First-principles data

compound; symmetry; system; theory; work function [eV]
Pd4Cu5; I4/mmm; (110) surface, 11.3 Å film; LDA; 5.2